Simulation summary

[r2SCAN+rVV10 shifted to the HSE06 gap] RbTlBiBr6 [P312]: calculated absorption onset energy minus bandgap = 0.15 eV, photon energy at which the direct absorption coefficient reaches 10 μm⁻¹ = 0.87 eV, linear absorption coefficient (direct transitions, 589 nm) = 0.22 per μm, ideal PCE at 0.5 μm absorber thickness (direct transitions only) = 6.0 %
[r2SCAN+rVV10] BaLa₂MnSe₅ [I4/mcm, #140]: separation of the two highest valence bands in the VBM spin channel = 0.00 eV